ωB97M-V without VV10//ωB97X-D3(BJ) predicts that gaseous IrCl2(NH2) (name: amidodichloroiridium) has a μ_tot of 3.97 D. HISS predicts that oxygen vacancy near the a-Al₂O₃/a-InGa₃Zn₂O₈ interface (0.3 Å into the amorphous InGa3Zn2O8 from interface 1) (remark: one site in one model; one charge is only metastable; the glass itself may hold the carrier; includes a wider rearrangement of the stack; a lower structure may be missing; the same calculation in HSE06 missed its lab check) has an E(+2/+1) − EV, with EV of amorphous InGa₃Zn₂O₈ of 4.44 eV. harmonic transition-state theory on r²SCAN+rVV10//rev-vdW-DF2 gives the reaction Ru(acac)2(CO)2* → Ru(acac)(CO)2* + acac* on Ru(0001) precovered with 7.5 H per nm² (1.59 nm² cell, acac: acetylacetonate) (remark: the same calculation in rev-vdW-DF2 missed its lab check on clean surfaces' barriers; the saddle is mainly another motion than the bond's breaking; may be too fast, as any rise to the separated fragments isn't counted) a log₁₀ of the forward rate constant kf (s⁻¹) at 200 °C of 5.2, a log₁₀ of the forward rate constant kf (s⁻¹) at 300 °C of 6.7 and a log₁₀ of the forward rate constant kf (s⁻¹) at 400 °C of 7.7. optB88-vdW on rev-vdW-DF2 geometries predicts that an ordered monolayer of the phosphonic acid C18H39O3P (R-PO(OH)2 → RPO3H* + H*, R = octadecyl, H* on a surface anion) on pristine (101) face of TiO₂ in the anatase structure (3.45 molecules per nm², 2 per cell) (remark: this kind of calculation missed its lab check; such changes were mostly too negative) has a work function change upon coating (vacuum level shift, no band bending) of -1.32 eV. PBE0-D3(BJ)/SMD//B3LYP-D4 predicts that the Si–O bond-breaking reaction of the SiO₂ model cluster SiF₃-OSi(OH)₃ with HF and H₃PO₄ in water (3 further explicit waters, etchant at 1 mol/L, its parts already together, associative path) (remark: this method missed its lab check) has a free energy ΔG of the fourth reaction intermediate referenced to infinitely separated reactants (adduct, 25 °C) of 33.6 kJ/mol, a relative Gibbs energy of transition state 5 (Si–O scission, 25 °C, separated reactants = 0) of 38.9 kJ/mol and a ΔG of the product complex vs. separated reactants (25 °C) of 15.2 kJ/mol. a collision-limit estimate on ωB97M(2)//PBE0-D3(BJ) predicts that the gas-phase reaction HfF4(AsH3) → HfF4 + AsH3 (remark: not checked against measurements) has a common logarithm of an upper bound on the high-pressure-limit rate constant in s⁻¹ at 200 °C of 12.7. r²SCAN+rVV10 predicts that SOCl2 adsorbed on bare Mo(110) (coverage 0.89 per nm², reacted: split into S (on Mo), O (on Mo) and 2 × Cl (on Mo), 1 S-O and 2 S-Cl bonds opened) (remark: this method missed its lab check) has an E_ads for reactive adsorption from the gas phase (negative if exothermic) of -12.18 eV. r2SCAN meta-GGA predicts that F on O's site in amorphous In-Ga-Zn oxide (In:Ga:Zn = 5:1:3) (at an O site originally bonded to Zn at 1.91 Å, Zn at 1.98 Å, In at 2.16 Å, In at 2.23 Å, Fermi level at the conduction band minimum, against ½F2 and ½O2) (remark: a learned potential made the glass; not checked against measurements; one site in one model) has a formation energy at charge +1 of -0.73 eV.